First-principles data

CaMgNi4 (F-43m) | DFT (r2SCAN) | net spin moment: 0.23 μB/atom
G-phase Zr<sub>6</sub>Co<sub>7</sub>Al<sub>16</sub> | DFT (r2SCAN) | net spin moment: 0.25 μB/atom
MgHf<sub>2</sub>N<sub>3</sub> (#164) | DFT (r2SCAN) | net spin moment: 0.00 μB/atom
Ta<sub>2</sub>Pd<sub>3</sub> (#139) | DFT (r2SCAN) | net spin moment: 0.00 μB/atom